Computed values

HSE06 on r2SCAN geometries predicts that a Ga atom (bonded to 5 O; 3.06 Å from the defect) at an O vacancy holding one H (charge +1; as H on metal; the missing O was bonded to 3 In and 1 Ga; nearest metals Ga at 1.9 Å, In at 2.2 Å, In at 2.5 Å, In at 2.8 Å and In at 3.2 Å) in amorphous In-Ga oxide (In:Ga = 1:1) (remark: such values missed their lab check; a learned potential made the glass) has a C_Q(⁷¹Ga) of 17.4 MHz.
r2SCAN+rVV10 predicts that the reaction SiMe3(NMe2) → C5H14NSi* + H* (by C-H scission, with the H going to the surface's N; SiMe3(NMe2) = (dimethylamino)trimethylsilane) on clean TiN (100) facet (1.16 nm² cell) (remark: not checked against measurements) has a ΔEr for forming the adsorbed products from the non-interacting reactants of -0.25 eV.
r2SCAN+rVV10 predicts that SiMe3Cl adsorbed on Ge(100)-(2×1), with one Cl on each dimer atom (coverage 0.78 per nm², intact) has a sum of the net atomic Bader charges over the adsorbate of 0.01 e and a change in vacuum level on adsorption of -0.11 eV.
rev-vdW-DF2//r2SCAN+rVV10 predicts that Al(NMe2)3 adsorbed on bare anatase TiO2(101) (coverage 0.86 per nm², intact) (remark: not checked against measurements; the gap nearly closes, so it's sensitive to the cell and method; counts from the monomer, though the vapour can be largely dimers; at best metastable, as a reacted form is lower in r2SCAN+rVV10) has an E_slab+ads − E_slab − E_ads,free of -2.68 eV.
ωB97M-V//ωB97X-D3(BJ) gives the gas-phase DEA pathway from IrO(OH) to the fragment anion OH⁻ and its neutral counterpart IrO (remark: not checked against measurements; a ground state's spin is unsure) a minimum energy thermochemically required for the reaction at 0 K of 2.67 eV.
r2SCAN+rVV10 gives Sb_5 supported on single-layer h-BN (lowest heaped or upright form) a minimum Sb-Sb interatomic distance in the cluster of 2.80 Å, a distance to the nearest surface B atom of 3.52 Å, a net atomic charge summed over the cluster, Bader method of 0.05 e, a cluster-projected net spin moment, Hirshfeld scheme of 1.1 μB and a metal–support adhesion energy of the whole cluster, with the free cluster held in its adsorbed shape (positive if bound) of 0.58 eV.
harmonic transition-state theory on RPBE//rev-vdW-DF2 gives the reaction CHCHCHCHCCC* → CCHCHCHCCC* + H* on Mo(110) a lg(k_fwd/s⁻¹) at 200 °C of 9.6, a lg(k_fwd/s⁻¹) at 300 °C of 10.3, a lg(k_fwd/s⁻¹) at 400 °C of 10.8 and a log10 kb (s⁻¹ per site, unit coverages) at 300 °C of 5.5.
r²SCAN predicts that diffusion of interstitial Zn in zinc blende SiGe (F-43m) (an ordered alloy, path: the lowest for long-range travel, charge +2) (remark: not checked against measurements) has an Em of 0.32 eV.
HSE06 + Boltzmann transport with a constant mean free path predicts that LuCu2Si2 (I4/mmm) (r2SCAN structure) (remark: not checked against measurements) has a transverse orbital magnetoresistance Δρ/ρ at Bλ = 100 T nm (averaged over three axes) of 0.42 %, a transverse orbital magnetoresistance Δρ/ρ at Bλ = 1000 T nm (averaged over three axes) of 18 %, an orbital magnetoresistance with field parallel to current (average of three axes, B times mean free path = 100 T nm) of 0.17 % and an orbital magnetoresistance with field parallel to current (average of three axes, B times mean free path = 1000 T nm) of 9.0 %.
ωB97M-V//ωB97X-D3(BJ) predicts that F⁻ formation from gaseous GeH2F2 by electron-induced ion-pair dissociation, leaving GeH2F⁺ (remark: not checked against measurements) has a minimum energy thermochemically required for the reaction at 0 K of 10.36 eV.
r²SCAN gives an O atom (bonded to 1 In and 2 Zn; 2.93 Å from the defect) at an O vacancy holding one H (charge -1; as H on metal; the missing O was bonded to 2 In and 1 Zn; nearest metals In at 1.9 Å, Zn at 2.1 Å, In at 2.2 Å, In at 3.2 Å and Zn at 3.6 Å) in amorphous In-Zn mixed oxide with a molar In-to-Zn ratio of 1:1 (remark: not checked against measurements; a learned potential made the glass; the structure isn't a minimum in HSE06; it may ionize in a larger cell; metals trap two of the electrons, and in HSE06 such forms are almost never as stable as charge +1; without the cell's charged background, about 0.2 eV higher per unit of positive charge; with the core hole its sign may differ) an O 1s binding energy shift in the initial-state approximation, relative to the O mean in the pristine film of -0.30 eV and an initial-state contribution to the O 1s binding energy shift, referenced to the same atom with no defect present of 0.05 eV.
ωB97M-V//PBE0-D3(BJ) gives the gas-phase reaction HfEt(OMe)3 → HfH(OMe)3 + C2H4 (remark: not checked against measurements) a ΔH^‡(298 K), single step of 149.0 kJ/mol, an activation Gibbs energy ΔG‡ at 298 K and 1 bar for a single step of 152 kJ/mol, an activation Gibbs energy ΔG‡ at 500 K and 1 bar for a single step of 154 kJ/mol and an activation Gibbs energy ΔG‡ at 700 K and 1 bar for a single step of 155 kJ/mol.
r2SCAN on r2SCAN+rVV10 geometries gives an N atom (bonded to 3 Al of the surface) of adsorbed atomic N on bare Al(111) surface (coverage 0.91 per nm²) a ground-state q_Bader(N) of -2.29 e, a N Bader charge (core-hole state, incl. hole charge) of -1.78 e and an increase in the adsorbate's Bader electron population with the core hole (an overestimate of the charge transfer) of 0.49.
harmonic transition-state theory on RPBE//rev-vdW-DF2 predicts that the reaction cyclo[C(CF3)CHC(CF3)OSiO]* → SiOC(CF3)(CHC(CF3)(O))* on Ir(211) has a lg(k_fwd/s⁻¹) at 200 °C of 8.5, a lg(k_fwd/s⁻¹) at 300 °C of 9.2, a lg(k_fwd/s⁻¹) at 400 °C of 9.7 and a base-10 logarithm of the reverse reaction rate constant in s⁻¹ at 300 °C of 9.9.
B3LYP-D4/C-PCM predicts that the intermediate of the Si(CH3)(OH)2-NHSiH3 + H3PO4 reaction (SiCN cluster model, Si–N cleavage, in water) (3 further explicit waters, etchant at 1 mol/L, associative path; at this point: adduct) has a length of the Si–N bond to the leaving group of 2.098 Å.
transition-state theory on HSE06-D3(BJ)//r2SCAN+rVV10 predicts that the reaction O-H* + Ru(EtCp)2 → O-Ru(EtCp)* + EtCpH (Ru(EtCp)2 = bis(ethylcyclopentadienyl)ruthenium) at a full inhibitor layer of 3-hexyne (bound by hexyne + H* → C6H11*; 3.0 per nm²), less one molecule per cell, on hydroxylated m-ZrO2(-111), bridging OH coverage 4.5 nm⁻² (1.33 nm² cell, gas at 10 Pa) (remark: not checked against measurements; the reference layer relaxed to a lower form; with estimated vibrations) has a log10 of net reaction events per site per second at 150 °C, disregarding competing reactions of -22.6, a log10 of net reaction events per site per second at 250 °C, disregarding competing reactions of -17.3 and a log10 of net reaction events per site per second at 350 °C, disregarding competing reactions of -14.0.